Calculations on a 2D form of B₂NP (-1.6% uniaxial strain along the shortest lattice vector) with PBEsol yield a calculated band gap of 1.37 eV.
With HSE06@PBE, we obtain for CsLiPb2Cl6 (P4/mmm) (at 6 GPa) a calculated band gap of 2.50 eV.